formula; space group; theory; remark; total magnetic moment per atom [μB per atom]
tetragonal ScCo₂Si₂; I4/mmm, No. 139; DFT (r2SCAN); -; 0.00
tetragonal InSb₂O₄Cl; P4/mmm, No. 123; DFT (r2SCAN); -; 0.00
tetragonal Ti₅N₄; I4/mmm, No. 139; DFT (r2SCAN); -; 0.00
orthorhombic Pb₂Ti₇SnO₂₀; Cmm2, No. 35; r²SCAN+rVV10; -; 0.00
orthorhombic AcAl₁₁SiO₁₇N₂; Cmc2₁, No. 36; DFT (r2SCAN); -; 0.00
tetragonal LaNi₂B₂; I4/mmm, No. 139; DFT (r2SCAN); -; 0.00
monoclinic Ag₂Si₂O₅; P2₁, No. 4; DFT (r2SCAN); -; 0.00
sudburyite (palladium antimonide); -; r²SCAN+rVV10; -; 0.00
L12 HoAl₃; -; DFT (r2SCAN); 4f moments left out; 0.00
tetragonal UNi₁₀Si₂; P4/nmm, No. 129; DFT (r2SCAN); -; 0.00
Au2Bi; Fd-3m; DFT-PBE; -; 0.00
hexagonal Ba₃NiSi; P6̄m2, No. 187; r²SCAN+rVV10; -; 0.23
hexagonal Ga₃AsTe₂; P6₃/mcm, No. 193; DFT (r2SCAN); -; 0.00
BaSrPtSb; F-43m; r²SCAN+rVV10; the magnetic order is undecided; 0.05
trigonal rubidium aluminum molybdate; P3̄, No. 147; DFT (r2SCAN); -; 0.00
tetragonal Zn₃S₂F₂; P4₂/nmc, No. 137; r²SCAN+rVV10; -; 0.00